Computed values

compound	space group	case	functional	remark	result
TiMo3	Cmmm	-	PBEsol	-	N(E) within ~0.2 eV of EF 0.883 states/eV per atom; mean Fermi speed 4.433 10⁵ m/s
tetragonal BaAg₂Ge₂ (100) surface	I4/mmm, No. 139	6.8 Å film	HSE06	-	N(E) within ~0.2 eV of EF 0.336 states/eV per atom
trigonal RhGe₄ (10-10) surface	P3₁21, No. 152	14.3 Å film	HSE06	-	N(E) within ~0.2 eV of EF 0.239 states/eV per atom
triclinic InSnSe₃ (001) surface	P-1, No. 2	21.6 Å film	optPBE-vdW	-	N(E) within ~0.2 eV of EF 0.235 states/eV per atom
Ta5Pt	C2/m	(100) surface, 14.4 Å film	PBEsol	-	N(E) within ~0.2 eV of EF 1.029 states/eV per atom
hexagonal Ba₃SnN (11-20) surface	P6₃/mmc, No. 194	11.3 Å film	HSE06	-	N(E) within ~0.2 eV of EF 0.590 states/eV per atom
trigonal AuCuSnBi	P3m1, No. 156	-	PBEsol	-	N(E) within ~0.2 eV of EF 0.440 states/eV per atom
rhombohedral Ni₂AuSn₄ (11-20) surface	R-3m, No. 166	4.2 Å film	r²SCAN	doubtful	N(E) within ~0.2 eV of EF 0.486 states/eV per atom
tetragonal Pt₈Ni (100) surface	I4/mmm, No. 139	16.5 Å film	PBEsol	-	N(E) within ~0.2 eV of EF 1.698 states/eV per atom; degree of spin polarisation around EF -22.02 %; largest local spin magnetic moment μ_spin 0.795 μB
tetragonal IrPt₄Pd₃ (100) surface	I4/mmm, No. 139	5.8 Å film	r²SCAN	doubtful	N(E) within ~0.2 eV of EF 1.742 states/eV per atom
trigonal MoRhCo₂	P3m1, No. 156	-	r²SCAN	-	N(E) within ~0.2 eV of EF 0.813 states/eV per atom; mean Fermi speed 3.576 10⁵ m/s; degree of spin polarisation around EF -40.97 %; largest local spin magnetic moment μ_spin 2.049 μB
YPdAs2	P4/nmm	-	r²SCAN	-	N(E) within ~0.2 eV of EF 0.700 states/eV per atom
ScFeSi	P4/nmm	-	PBEsol	-	N(E) within ~0.2 eV of EF 0.881 states/eV per atom; Hill shear modulus 63.49 GPa; E_Hill 162.7 GPa; elastic stiffness coefficient c11 220.8 GPa; elastic stiffness coefficient c12 68.75 GPa; elastic stiffness coefficient c13 88.97 GPa
NbV2	P63/mmc	(10-10) surface, 8.7 Å film	r2SCAN+SOC	-	N(E) within ~0.2 eV of EF 1.129 states/eV per atom
orthorhombic Cu₂GeTe₃	Imm2, No. 44	-	r2SCAN+SOC	-	N(E) within ~0.2 eV of EF 0.144 states/eV per atom
CoPt3	Pm-3m	(111) surface, 8.8 Å film	SCAN+rVV10	-	N(E) within ~0.2 eV of EF 0.854 states/eV per atom; degree of spin polarisation around EF -14.50 %; largest local spin magnetic moment μ_spin 2.292 μB
rhombohedral IrCo₃Ni	R3m, No. 160	-	LDA	-	N(E) within ~0.2 eV of EF 1.424 states/eV per atom; degree of spin polarisation around EF -31.91 %; largest local spin magnetic moment μ_spin 1.617 μB
tetragonal LaSnSe	P4/nmm, No. 129	-	HSE06	-	N(E) within ~0.2 eV of EF 0.372 states/eV per atom
tetragonal FeIr₂Rh (100) surface	I-4m2, No. 119	5.6 Å film	optB88-vdW	-	N(E) within ~0.2 eV of EF 1.517 states/eV per atom; degree of spin polarisation around EF -9.06 %; largest local spin magnetic moment μ_spin 3.049 μB
tetragonal Hf₈Sn (100) surface	I4/mmm, No. 139	9.5 Å film	SCAN+rVV10	doubtful	N(E) within ~0.2 eV of EF 1.151 states/eV per atom
orthorhombic LaIrIn₂ (001) surface	Cmcm, No. 63	8.1 Å film	HSE06	-	N(E) within ~0.2 eV of EF 0.576 states/eV per atom
HfSbTe4	C2/m	sheet, 2 layers	vdW-DF3-opt2	-	N(E) within ~0.2 eV of EF 0.410 states/eV per atom
Ti₂TaMo₃	-	(110) slab, about 9 Å thick	HISS	-	N(E) within ~0.2 eV of EF 0.701 states/eV per atom
hexagonal TaIrCo (10-10) surface	P6₃/mmc, No. 194	14.6 Å film	HSE06	-	N(E) within ~0.2 eV of EF 0.398 states/eV per atom